Simulation summary

HSE06 predicts that SrO2 [Immm] has a lowest zone-centre optic mode frequency (negative when imaginary) of 185.2 cm-1.

PET-OMAD-S (machine-learned potential) gives cubic LiMgIrSn [No. 216] a lowest zone-centre optic mode frequency (negative when imaginary) of 134.2 cm-1.